DFT results

## ZrAu$_{3}$(010) (Pmmn), top layer half a plane of ZrAu, then 2 Au
r2SCAN meta-GGA results
work function Φ: 3.85 eV

## Bi$_{2}$TeS$_{2}$ (R3m), F-for-S substitution ($\mathrm{F_{S}}$), Wyckoff position 3a (0, 0, 0.83)
r2SCAN+rVV10 with HSE06 band edges results
(+/0) thermodynamic transition level above the valence band edge: 1.15 eV
(+/0) thermodynamic transition level below the conduction band edge: 0.00 eV

## BaZrO$_{3}$ (BZO) (R-3c), H at an interstitial site ($\mathrm{H_{i}}$)
r2SCAN with HSE06 band edges results
(+/−) thermodynamic transition level above the valence band edge: 3.90 eV
(+/−) thermodynamic transition level below the conduction band edge: 0.80 eV

## GaAl$_{7}$O$_{12}$(01-12) (R-3), top layer half a plane of O, then 4 O and 4 Al
r2SCAN meta-GGA results
calculated E$_{gap}$ at the surface: 2.40 eV

## MgAl2Se4 (R-3m), Sm on Mg's site, in the growth that favours it most
r2SCAN+rVV10 with HSE06 band edges results
remark: further charges may be stable
formation energy ΔE$_{f}$ with the Fermi level at the center of the bandgap: 0.34 eV

## ThIrAl (P-62m), (0001) surface, ending in Ir2Al3 over Th3Ir
r2SCAN meta-GGA results
work function Φ: 4.44 eV

## MnCo$_{3}$Ga$_{4}$(100) (P4/mmm), top layer half a plane of Ga, then MnCo$_{3}$
r2SCAN meta-GGA results
work function Φ: 4.43 eV

## NaDySe2 (R-3m), Se vacancy
r2SCAN+rVV10 with HSE06 band edges results
remark: further charges may be stable; 4f levels left out
(2+/+) thermodynamic transition level above the valence band edge: 1.47 eV
(2+/+) thermodynamic transition level below the conduction band edge: 1.14 eV
(+/0) thermodynamic transition level above the valence band edge: 2.29 eV
(+/0) thermodynamic transition level below the conduction band edge: 0.33 eV

## 2H-MoS2 (P63/mmc), Se on S's site next to interstitial H
HSE06 hybrid DFT results
net magnetic moment of the defect with charge +1: 0 μB
net magnetic moment of the defect with charge 0: 1 μB
net magnetic moment of the defect with charge -1: 0 μB

## monoclinic ZrO2 (P21/c), C on O's site next to La on Zr's site
r2SCAN meta-GGA results
remark: the host may rearrange around C_O(+4)
pair binding energy (positive if bound) for $\mathrm{C_{O}}^{4+}$ + $\mathrm{La_{Zr}}^{-}$ → ($\mathrm{C_{O}}$–$\mathrm{La_{Zr}}$)$^{3+}$: 1.38 eV

## NiMnO$_{2}$F$_{2}$(100) (P2/c), top layer half a plane of F, then half a plane of Ni, half a plane of F and O
r2SCAN+U results
occupied surface-state energy referenced to the valence band top: 0.17 eV
unoccupied surface-state depth (E$_{c}$ − E$_{ss}$): 0.17 eV
isotropic surface stress f (tensile positive): -0.9 N/m

## SrPd$_{2}$GaAl(001) (P4/nmm), top layer Sr, then Al
r2SCAN meta-GGA results
work function Φ: 2.21 eV

## Zn$_{0.375}$Mg$_{0.625}$GeO$_{3}$ (R-3), chemically disordered alloy
r2SCAN meta-GGA results
avg. NN spacing (Zn–O): 2.14 Å
avg. NN spacing (Mg–O): 2.10 Å

## Mn$_{2}$TeSe$_{3}$ (Pm)
r2SCAN+rVV10 results
E$_{f}$: -0.61 eV atom⁻¹

## hexagonal lanthanum(III) oxide, vacancy-mediated La self-diffusion, charge state -3
CCSD(T) embedded in RPA+ results
remark: not checked against measurements
barrier height for a single migration step of 3.85 Å (second-shortest distance): 1.74 eV

## CuSO3 (C2/m)
r2SCAN+rVV10 results
energy of exfoliation: 17.0 meV/Å^2
E$_{exfoliation}$: 37 meV per atom
single-layer ionisation potential: 6.53 eV
electron affinity of an isolated layer: 5.36 eV
geometric thickness of one layer (without vdW radii): 3.94 Å